Computed values

r2SCAN meta-GGA gives SmMn6Ge6 [P6/mmm] a theoretical density of 7.92 g/cm^3, an E_hull (compound itself excluded from the hull) of 64 meV per atom and an electronic DOS g(E_F) of 0.29 per eV per atom.
r2SCAN meta-GGA predicts that Cu2SnSiSe4 [Ama2] has a theoretical density of 4.85 g/cm^3, an E_hull (compound itself excluded from the hull) of 164 meV per atom and a cohesive energy E_c of 3.46 eV per atom.
r2SCAN meta-GGA gives BaAg2SiS4 [I-42m] a theoretical density of 4.59 g/cm^3, an E_hull (compound itself excluded from the hull) of -29 meV per atom and a cohesive energy E_c of 4.09 eV per atom.
r2SCAN meta-GGA gives Ni2Al2Si [P-3m1] a theoretical density of 5.13 g/cm^3, an E_hull (compound itself excluded from the hull) of 15 meV per atom, a cohesive energy E_c of 4.82 eV per atom and an electronic DOS g(E_F) of 0.24 per eV per atom.
r2SCAN+rVV10 gives Cs3Sn3Bi [R3m] a theoretical density of 4.71 g/cm^3, an E_hull (compound itself excluded from the hull) of 59 meV per atom and a cohesive energy E_c of 2.56 eV per atom.
DFT (PBE) predicts that CuS [F-43m] has a theoretical density of 4.48 g/cm^3, an E_hull (compound itself excluded from the hull) of 7 meV per atom, a cohesive energy E_c of 3.49 eV per atom and an electronic DOS g(E_F) of 0.88 per eV per atom. In experiments on CuS (P63/mmc), the cohesive energy is 668 kJ/mol (heats of formation). In experiments on CuS (covellite, P63/mmc), the density is 4.7 g/cm³ (specific gravity).
r2SCAN meta-GGA predicts that VFeCo2 [Fm-3m] has a theoretical density of 7.98 g/cm^3, a cohesive energy E_c of 4.85 eV per atom and an electronic DOS g(E_F) of 0.486 per eV per atom.
r2SCAN+D4 predicts that As2TeSeS [P1] has a theoretical density of 4.40 g/cm^3 and an E_hull (compound itself excluded from the hull) of 57 meV per atom.
r2SCAN meta-GGA gives YMnCo4 [P63mc] a theoretical density of 7.52 g/cm^3, a cohesive energy E_c of 4.49 eV per atom and an electronic DOS g(E_F) of 0.75 per eV per atom.
r2SCAN meta-GGA predicts that Zr2NbC [P63/mmc] has a theoretical density of 6.83 g/cm^3, an E_hull (compound itself excluded from the hull) of 200 meV per atom and an electronic DOS g(E_F) of 0.56 per eV per atom.
r2SCAN meta-GGA predicts that beta-Bi2O3 has a theoretical density of 8.90 g/cm^3, an E_hull (compound itself excluded from the hull) of 8 meV per atom and a cohesive energy E_c of 3.89 eV per atom. In the lab, it shows a density of 9.14 g/cm³ (β, tetragonal). In the lab, Bi2O3 (P21/c) shows a cohesive energy of 1735.6 kJ/mol (298.15 K, enthalpy of atomisation at 298 K).
r2SCAN meta-GGA predicts that SrSO4 [P21/c] has a theoretical density of 3.82 g/cm^3 and a cohesive energy E_c of 5.11 eV per atom. As measured, SrSO4 (celestine, Pnma) has a density of 3.96 g/cm³.
r2SCAN meta-GGA predicts that K2ZrGe2O7 [C2/c] has a theoretical density of 4.08 g/cm^3, an E_hull (compound itself excluded from the hull) of -45 meV per atom and a cohesive energy E_c of 5.35 eV per atom.
r2SCAN meta-GGA predicts that CeY2Pt3 [Cmcm] has a theoretical density of 11.00 g/cm^3, an E_hull (compound itself excluded from the hull) of 13 meV per atom, a cohesive energy E_c of 6.17 eV per atom and an electronic DOS g(E_F) of 0.91 per eV per atom.
r2SCAN meta-GGA gives FeIrGeAs [P21/m] a theoretical density of 11.06 g/cm^3, an E_hull (compound itself excluded from the hull) of 158 meV per atom, a cohesive energy E_c of 4.81 eV per atom and an electronic DOS g(E_F) of 0.41 per eV per atom.
r2SCAN meta-GGA predicts that Fe2As [Amm2] has a theoretical density of 7.68 g/cm^3, a cohesive energy E_c of 4.02 eV per atom and an electronic DOS g(E_F) of 0.476 per eV per atom.